* ordered Mg<sub>0.8</sub>Hg<sub>0.2</sub>S (space group #36): r2SCAN magnetic moment 0.0 μB per atom
* Ta<sub>4</sub>W<sub>3</sub> (space group #139): r2SCAN magnetic moment 0.0 μB per atom